First-principles data

compound; case; method; remark; isotropic hyperfine interaction with the indium-115 nucleus [MHz]; principal ¹¹⁵In hyperfine coupling constant of least magnitude [MHz]; principal value of A(¹¹⁵In) with the second-largest magnitude [MHz]; principal hyperfine parameter A_ii of ¹¹⁵In (largest in magnitude) [MHz]
amorphous In-Ga-Zn oxide (In:Ga:Zn = 2:1:1); "In atom (neighbours O at 2.12, 2.12, 2.17 and 2.20 Å; nearest metal Zn at 3.08 Å; 1.89 Å from the defect) with the most spin in its sphere at an O vacancy (charge +1; the missing O was bonded to 1 In, 1 Ga and 1 Zn; nearest metals Ga at 1.7 Å, In at 1.9 Å, Zn at 2.0 Å, Ga at 3.2 Å and Zn at 3.5 Å)"; HSE06 on r²SCAN geometries; "not checked against measurements; a learned potential made the glass; this method's Ga and In couplings were 30 to 70% too small in two measured radicals; the isotropic part lacks core polarization; this form is never the stable one in HSE06"; 2204; 2130; 2134; 2348